1. hexagonal MoSSe [P-6m2, #187], substitutional P on the Se site, under +2% of biaxial strain in the (0001) plane, 1 in 8: PET-OMat-S (machine-learned potential) (remark: doubtful: it includes the strain energy of another functional's geometry) ΔE_sub 1.08 eV
2. trigonal Ga4N3P [P3m1, #156], substitutional Sn on the P site, 1 in 4: r²SCAN (remark: doubtful: it includes the strain energy of another functional's geometry) ΔE_sub 2.63 eV
3. Co9S8 [Fm-3m], Ga substituting for Co (6-fold site), 1 in 18: r2SCAN+rVV10 (remark: doubtful: it includes the strain energy of another functional's geometry) ΔE_sub 1.67 eV
4. monoclinic Al3Zn2 [C2/m, #12], substitutional Hg on the Zn site, 1 in 14: revPBE (remark: doubtful: it includes the strain energy of another functional's geometry) ΔE_sub -0.23 eV
5. HfTiSi2 [Pmn21], Ge substituting for Si (next to 3 Hf, 2 Si and 4 Ti), 1 in 16: r²SCAN ΔE_sub 0.37 eV
6. trigonal ordered MoS1.5Se0.5 [P-3m1, #164], substitutional Te on the Se site, 1 in 6: r2SCAN+D3(BJ) ΔE_sub 0.93 eV
7. monoclinic GeSi5 [C2/m, #12], substitutional As on the Si site (site 2 of 5), 1 in 30: LDA (remark: doubtful: it includes the strain energy of another functional's geometry) ΔE_sub 0.28 eV
8. gallium monoarsenide, substitutional Te on the As site, 1 in 16: LAK (remark: doubtful: it includes the strain energy of another functional's geometry) ΔE_sub 1.39 eV
9. Ti3HfCN3 [R3m], Zr substituting for Hf, 1 in 4: PET-OMat-S (machine-learned potential) ΔE_sub 0.17 eV
10. orthorhombic ordered Ge0.125Si0.875 [Pmm2, #25], substitutional Sb on the Ge site, 1 in 4: PBEsol ΔE_sub 0.89 eV
11. orthorhombic Ir3WO8 [Immm, #71], substitutional Ta on the Ir site (site 1 of 2), 1 in 6: BLYP ΔE_sub -6.01 eV
12. tetragonal CuBa2HgO4 [P4/mmm, #123], substitutional Bi on the Hg site, 1 in 4: MACE-MPA-0 (machine-learned potential) ΔE_sub 0.06 eV
13. delta-molybdenum mononitride [P6_3mc, #186], substitutional vanadium on the Mo site (site 2 of 2), 1 in 16: PBEsol ΔE_sub -1.23 eV
14. tetragonal caesium aluminate [I4_1/amd, #141], substitutional Si on the Al site, under -1% of biaxial strain in the (001) plane, 1 in 8: LDA (remark: doubtful: it includes the strain energy of another functional's geometry) ΔE_sub 2.92 eV
15. rock-salt lead monoselenide [Fm-3m, #225], substitutional Ge on the Pb site, 1 in 16: r2SCAN+rVV10 (remark: doubtful: it includes the strain energy of another functional's geometry) ΔE_sub 1.26 eV
16. hexagonal Os2Zr [P6_3/mmc, #194], substitutional W on the Zr site, 1 in 12: rev-vdW-DF2 (remark: doubtful: it includes the strain energy of another functional's geometry) ΔE_sub 2.25 eV
17. trigonal Ga2InN3 [P3m1, #156], substitutional Al on the Ga site (site 2 of 4), 1 in 12: PBEsol (remark: doubtful) ΔE_sub -1.66 eV
18. GaAlAs2 [P3m1], Pb substituting for Al (site 3 of 3), 1 in 12: rSCAN (remark: doubtful: it includes the strain energy of another functional's geometry) ΔE_sub 2.32 eV
19. hexagonal Nb2Ba4O9 [P6_3/m, #176], substitutional K on the Ba site (site 3 of 3), 1 in 8: PBE (remark: doubtful: it includes the strain energy of another functional's geometry) ΔE_sub 4.10 eV
20. alpha-lithium metagallate, substitutional N on the O site, 1 in 14: WC (remark: doubtful: it includes the strain energy of another functional's geometry) ΔE_sub 5.12 eV
21. orthorhombic ordered Ba0.5Ca0.5TiO3 [Amm2, #38], substitutional Sr on the Ba site, 1 in 4: PET-OMat-S (machine-learned potential) ΔE_sub -0.29 eV
22. tetragonal Sn3CuO4 [P4mm, #99], substitutional Ag on the Sn site (site 3 of 3), 1 in 12: SevenNet-0 (machine-learned potential) (remark: doubtful: it includes the strain energy of another functional's geometry) ΔE_sub 2.31 eV
23. monoclinic NiPdSi [Cm, #8], substitutional Cu on the Si site (next to 4 Ni and 5 Pd), 1 in 9: PET-MAD-S 1.6 (machine-learned potential) ΔE_sub 1.93 eV
24. tetragonal ordered ZnS0.5Se0.5 [P-4m2, #115], substitutional Cd on the Zn site (next to 4 S), 1 in 16: r²SCAN ΔE_sub 0.43 eV
25. tetragonal NbHfO4 [P-4m2, #115], substitutional In on the Hf site, 1 in 4: PET-MAD-S 1.6 (machine-learned potential) ΔE_sub 4.35 eV
26. cubic ordered Ta3Ge0.5Si0.5 [Pm-3, #200], substitutional In on the Si site, 1 in 4: PBEsol ΔE_sub 1.52 eV
27. trigonal VMg2Br6 [P-31m, #162], substitutional Mn on the Mg site, 1 in 6: r²SCAN (remark: doubtful: it includes the strain energy of another functional's geometry) ΔE_sub 1.40 eV
28. CdZnO2 [P3m1], Fe substituting for Zn, under -0.75% of biaxial strain in the (0001) plane (on the ordered crystal's own axes), 1 in 9: PBEsol (remark: doubtful) ΔE_sub 0.79 eV
29. NbWSe4 [P-6m2], Cl substituting for Se (next to 3 Nb), 1 in 16: vdW-DF2 (remark: doubtful: it includes the strain energy of another functional's geometry) ΔE_sub -1.50 eV
30. HfTiN2 [P4/mmm], C substituting for N (next to 4 Hf and 2 Ti), under +2% of biaxial strain in the (001) plane, 1 in 16: PBE (remark: doubtful: it includes the strain energy of another functional's geometry) ΔE_sub 1.31 eV
31. trigonal GaIn2N3 [P3m1, #156], substitutional Zn on the Ga site (site 1 of 2), 1 in 6: PET-OMat-S (machine-learned potential) ΔE_sub 1.43 eV
32. tetragonal SnSi5 [I-4m2, #119], substitutional In on the Sn site, 1 in 5: PBEsol ΔE_sub 0.68 eV